Simulation summary

MoSi2 (I4/mmm, No. 139), freestanding 1.95 nm thick membrane with (001) surface orientation, made, 15-atomic-layer slab, Si-terminated on both sides, unrelaxed spacing of 1.29 Å to the subsurface Mo layer by r²SCAN -> DOS at E_F 0.113 states/(eV atom)
Ru (P63/mmc), free-standing 0.8 nm diameter [2-1-10] nanowire, 10 atoms per repeat by PBEsol + non-self-consistent spin-orbit coupling on rescaled r2SCAN geometries (remark: functionals differ widely on its moments) -> DOS at E_F 1.54 states/(eV atom)
amorphous-phase WSi2, generated by melt quenching by PBEsol (remark: not fully relaxed; a learned potential made the glass) -> density of states at the Fermi energy N(E_F) 0.38 states/(eV atom), energy above the I4/mmm crystal 0.476 eV/atom
NiSi (Pnma, No. 62), freestanding 3.07 nm thick membrane with (100) surface orientation, made, 48-atomic-layer slab, Si-terminated on both sides, unrelaxed spacing of 0.87 Å to the subsurface Ni layer by PBEsol on rescaled r2SCAN geometries -> DOS at E_F 0.333 states/(eV atom)
Mo3Si (Pm-3n, No. 223), Si randomly substituted for Mo, c = 3.1/100 per lattice site, or 4% relative to Mo sites only by PBEsol -> DOS at E_F 0.50 states/(eV atom)
Rh (Fm-3m, No. 225), freestanding 1.1 nm thick membrane with (111) surface orientation, made, thickness: 5 atomic layers, adsorbate: F (ordered, top side only), coverage: 8 atoms/nm² by PBEsol on rescaled r2SCAN geometries -> Fermi-level DOS normalized per conductor atom 1.36 states/(eV atom)
RuAl (Pm-3m), free-standing 2.95 nm thick (110) film, 14 atomic layers, with 7.9 F atoms/nm² adsorbed in an ordered layer on the top face by RPBE on rescaled r2SCAN geometries (remark: functionals differ widely on its moments) -> Fermi-level DOS normalized per conductor atom 0.870 states/(eV atom)
HfN (Fm-3m, No. 225), vacancies created by randomly removing N atoms, c = 2.9/100 per lattice site, or 6% relative to N sites only by LDA on PBEsol geometries -> DOS at E_F 0.32 states/(eV atom)
IrAl3 (P63/mmc, No. 194), Ir randomly substituted for Al, c = 6.2/100 per lattice site, or 8% relative to Al sites only by PBEsol (remark: the perfect host distorts too; many defects may have changed form on relaxing) -> DOS at E_F 0.25 states/(eV atom)
TiN (Fm-3m, No. 225), vacancies created by randomly removing N atoms, c = 5.8/100 per lattice site, or 12% relative to N sites only by r2SCAN on PBEsol geometries -> DOS at E_F 0.41 states/(eV atom)
W (Im-3m, No. 229), free-standing [100] nanowire (d = 0.44 nm), 3 atoms/cell by r²SCAN (remark: magnetic here, unlike the bulk, perhaps spuriously) -> DOS at E_F 0.405 states/(eV atom)
Ir (Fm-3m, No. 225), freestanding 1.16 nm thick membrane with (100) surface orientation, made, thickness: 6 atomic layers, adsorbate: H (ordered, top side only), coverage: 6.7 atoms/nm² by RPBE on rescaled r2SCAN geometries -> Fermi-level DOS normalized per conductor atom 1.03 states/(eV atom)
ZrAl3 (I4/mmm, No. 139), Al randomly substituted for Zr, D0₂₃-type, 12.0 in every 100 lattice sites, corresponding to 48% of the zirconium sites by LDA on PBEsol geometries -> DOS at E_F 0.41 states/(eV atom)
CoSi2 (Fm-3m), free-standing 1.24 nm thick (100) film, 9 atomic layers, both faces Si-terminated, with 7.1 H atoms/nm² adsorbed in an ordered layer on the top face by PBEsol on rescaled r2SCAN geometries -> Fermi-level DOS normalized per conductor atom 0.382 states/(eV atom)
Al3Os2 (I4/mmm, No. 139), vacancies created by randomly removing Al atoms, c = 6.0/100 per lattice site, or 10% relative to Al sites only by LDA on PBEsol geometries -> DOS at E_F 0.51 states/(eV atom)
OsSi (Pm-3m, No. 221), disorder due to antisite defects, degree of long-range order η = 0.75, 1 for perfect order, 0 for a random alloy by LDA on PBEsol geometries (remark: run without spin, though such a defect may be magnetic; the lattice partly rebuilt itself on relaxing) -> DOS at E_F 0.27 states/(eV atom), total energy per atom referenced to the perfect lattice 0.222 eV per atom